Task: estimate the PBE0-D3(BJ) result for gaseous V(iBu)4.
Answer: dipole moment 0.18 D, HOMO energy -6.08 eV, calculated HOMO-LUMO gap 4.28 eV, zero-point energy 1260.4 kJ/mol, standard entropy at 298 K 722 J/(mol K) and harmonic wavenumber of the strongest infrared band 3112 cm-1